the reactant complex of the gas-phase insertion MoO2Cl2 + GeH2 → MoO2(GeH2Cl)Cl, singlet by ωB97X-D3(BJ) → r_Mo–Cl (bond cleaved in the reaction) 2.30 Å, Mayer bond order of the reaction's scissile Mo–Cl bond 1.02, d(Mo–Ge) for the bond formed by the reaction 2.75 Å, Mo-Ge MBO (bond formed on reaction) 0.42, d(Ge–Cl) for the bond formed by the reaction 3.81 Å, Ge-Cl MBO (bond formed on reaction) 0.00
the product complex of the gas-phase ligand exchange MoH2Cl2 + AlH3 → MoH3Cl + AlH2Cl, triplet by ωB97X-D3(BJ) → r_Mo–Cl (bond cleaved in the reaction) 4.08 Å, Mayer bond order of the reaction's scissile Mo–Cl bond 0.03, r_Al–H (bond cleaved in the reaction) 2.16 Å, Mayer bond order of the reaction's scissile Al–H bond 0.13, d(Mo–H) for the bond formed by the reaction 1.66 Å, Mo-H MBO (bond formed on reaction) 0.80
gas-phase abstraction MoCp2Cl2 + H → MoCp2Cl + HCl by ωB97X-D3(BJ) → first reactant's reacting Mo–Cl bond length 2.44 Å, Mayer bond order of the reacting Mo-Cl bond in the first reactant 0.91, q_Hirshfeld(Mo) in the first reactant 0.50 e